Computed values

DFT (PBE) predicts that TiCrN<sub>2</sub> (P3m1, no. 156) (+1.5% [0001] uniaxial strain, lateral dimensions fixed) has a DOS within ~0.2 eV of E<sub>F</sub> of 0.666 states/eV per atom, a mean Fermi velocity ⟨v<sub>F</sub>⟩ of 3.308 10⁵ m/s, a near-E<sub>F</sub> spin polarization of -17.17 %, a maximum local spin moment of 2.176 μB, an energy relative to the unstrained structure of 1.497 meV atom⁻¹ and a uniaxial stress σ (positive in tension) of 3.121 GPa.
DFT-LDA gives Na<sub>2</sub>Ba<sub>6</sub>BiSbO<sub>12</sub> (R-3, no. 148) a unit-cell parameter a of 10.23 Å, a unit-cell parameter c of 11.93 Å, a theoretical density of 6.421 g/cc and an avg. NN distance r<sub>NN</sub> of 2.244 Å.